Q: What does DFT-r2SCAN give for Si3N4 [P31c] (α-Si3N4-type structure, in tension along [2-1-10], other stresses relaxed)?
A: The separation of the silicon–nitrogen neighbours most extended by the load at 12.5% applied tensile strain is 1.866 angstrom, the separation of the silicon–nitrogen neighbours most extended by the load at 15% applied tensile strain is 1.906 angstrom, the separation of the silicon–nitrogen neighbours most extended by the load at 17.5% applied tensile strain is 1.959 angstrom, the separation of the silicon–nitrogen neighbours most extended by the load at 18.4% applied tensile strain is 2.000 angstrom, the separation of the silicon–nitrogen neighbours most extended by the load at 18.8% applied tensile strain is 2.027 angstrom and the separation of the silicon–nitrogen neighbours most extended by the load at 19.1% applied tensile strain is 2.056 angstrom.